{"compound": "2H-LiNbS₂", "space_group": "P6₃/mmc, no. 194", "method": "HSE06 + SOC", "Seebeck coefficient at zero doping and T = 600 K [uV/K]": -26, "Seebeck coefficient at zero doping and T = 900 K [uV/K]": -8}
{"compound": "BaLaCuSeS₂", "space_group": "Cmcm, no. 63", "system": "p-type carriers", "method": "HSE06 + SOC", "S (300 K, doping 1e+18 cm⁻³) [uV/K]": 504, "S (300 K, doping 1e+19 cm⁻³) [uV/K]": 312, "S (300 K, doping 1e+20 cm⁻³) [uV/K]": 159, "S (300 K, doping 1e+21 cm⁻³) [uV/K]": 63}
{"compound": "MnAg₂Au", "space_group": "Pmm2, no. 25", "method": "r2SCAN meta-GGA", "modulus of the gold nuclear quadrupole coupling e²Qq/h [MHz]": 87.7, "highest-frequency Au NQR line [MHz]": 44.5}
{"compound": "Ba3P6O6N8", "space_group": "P-3", "system": "C on O's site, in equilibrium with the phases into which the crystal would decompose", "method": "r²SCAN with HSE06 band edges", "energy of formation for net charge +3 with the electron chemical potential at the VBM [eV]": 1.79, "energy of formation for net charge +2 with the electron chemical potential at the VBM [eV]": 2.24}
{"compound": "Dy₂OS₂", "space_group": "P2₁/c, no. 14", "system": "S self-interstitial", "method": "r²SCAN with HSE06 band edges", "remark": "further charges may be stable", "emission FWHM at room temperature for hole capture in charge state -2 [eV]": 0.54}
{"compound": "Ba₂NiRhSi₂", "space_group": "P4̄m2, no. 115", "method": "r²SCAN + SOC", "MAE/V [MJ/m³]": -0.010, "E_MAE [meV per magnetic atom]": -0.010}
{"compound": "LaAu₂Al", "space_group": "R3̄m, no. 166", "system": "Au-197 Mossbauer data", "method": "r2SCAN meta-GGA", "ΔE_Q(Au) [mm/s]": 1.25, "zz component of the Au electric-field-gradient tensor in its principal axis system [×10²¹ V/m²]": 11.8, "Au quadrupolar asymmetry parameter η_Q": 0.00}
{"compound": "Ni₂Ir", "space_group": "Cmcm, no. 63", "method": "r²SCAN + SOC", "orbital magnetic moment of iridium with spins along the a axis [Bohr magnetons]": 0.085, "μ_orb of Ir (spins ∥ b) [Bohr magnetons]": 0.078}
{"compound": "Nb₂NiPt₉", "space_group": "P4/mmm, no. 123", "method": "r²SCAN + SOC", "μ_orb of Ni (spins ∥ b) [Bohr magnetons]": 0.066, "orbital magnetic moment of nickel with spins along the a axis [Bohr magnetons]": 0.052}
{"compound": "Y₆Ir₅Au", "space_group": "Immm, no. 71", "method": "r2SCAN meta-GGA", "zz component of the Au electric-field-gradient tensor in its principal axis system [×10²¹ V/m²]": -2.26, "Au quadrupolar asymmetry parameter η_Q": 0.47, "modulus of the gold nuclear quadrupole coupling e²Qq/h [MHz]": 29.9, "highest-frequency Au NQR line [MHz]": 15.5}
{"compound": "In₂Te₂Se", "space_group": "Cc, no. 9", "method": "r²SCAN+rVV10", "r.m.s. amplitude of vibration of selenium parallel to the a axis at 298 K [Å]": 0.144, "rms displacement u_rms of Se along [010] at T = 298 K [Å]": 0.148, "Se c-axis RMS displacement at 298 K [Å]": 0.181}
{"compound": "a-Al₀.₈Si₀.₂O₁.₆/Si interface", "method": "r2SCAN meta-GGA", "remark": "a learned potential made the glass; this method failed its lab check", "density of the dielectric [g/cm3]": 2.727, "optical dielectric constant of the insulator": 2.516}